First-principles data

## Hf3S2Se3Te in Cm, 2D form, 1 layer
optB86b-vdW results
electron affinity: 4.99 eV

## Co5NiSe8 in I-4m2, Ni_Se^× (next to 4 Co), 28-atom cell, from the pure elements
r²SCAN+rVV10 results
remark: doubtful: it includes the strain energy of another functional's geometry
defect formation energy: 2.56 eV

## Ba2NiB2O6 in C2/m
r2SCAN results
lattice constant a: 9.311 Å
lattice constant b: 5.302 Å
lattice constant c: 6.221 Å
density: 5.522 g/cm³
mean distance to the nearest neighbour: 1.695 Å
β of the conventional cell: 118.0 °

## MgLa2ZrO6 in P21/c, (010) surface, 11.5 Å film
TM results
ionization potential: 5.53 eV

## Y2H2BrI3 in P3m1, Vac_H^× (site 1 of 2), 32-atom cell
vdW-DF-cx results
net spin moment of the cell: 1 μB
largest spin moment on one atom: 0.256 μB

## VNi2Zn in P4/mmm, (110) surface, 5.4 Å film
r²SCAN+rVV10 results
work function: 4.61 eV

## Cs4LiNi5S8 in P1, middle pair
r2SCAN results
shortest distance between the two Li atoms: 7.913 Å

## Na2PtSe2 in Cmc21, Li_Na (8-fold site), 1 in 12
GW (G0W0 from HSE06) results
computed widest gap near the Fermi level: 2.274 eV
computed gap between filled and empty levels: 2.274 eV